According to MACE-MPA-0 (machine-learned potential), the (001) surface of palladium diantimonide (C2/c) (slab thickness = 9.0 Å) has a surface energy of 0.56 J/m2.
At the DFT-PBEsol level, the (110) surface of B2 MgAu (Pm-3m) (16.1 Å film) shows a surface energy of 0.96 J/m2.